Simulation summary

r2SCAN+SOC predicts that Ta$_{6}$SnPb in F4$_{1}$32 (remark: doubtful: it includes the strain energy of another functional's geometry) has a formation energy of 0.05 eV atom⁻¹.

HSE06 predicts that tau4-FeAl$_{3}$Si$_{2}$ in Pbcn (remark: doubtful: it includes the strain energy of another functional's geometry) has a formation energy of -0.05 eV atom⁻¹.

PBEsol gives LaY2Lu3N6 in C2/m a formation energy of -1.75 eV atom⁻¹.

BEEF-vdW predicts that Sc$_{6}$As$_{2}$Se$_{3}$S in C2 has a formation energy of -1.57 eV atom⁻¹.